Calculated properties

Calculations on the reaction HexSH → C6H13S* + H* (by S-H scission; HexSH = hexanethiol) on clean (110) surface of tungsten (1.13 nm² cell, gas at 10 Pa) with transition-state theory on r²SCAN+rVV10 (remark: this method missed its lab check on sticking probabilities; an upper limit; no saddle was found) yield a log10 γ (γ = reaction probability per collision) at 250 °C of 0.0.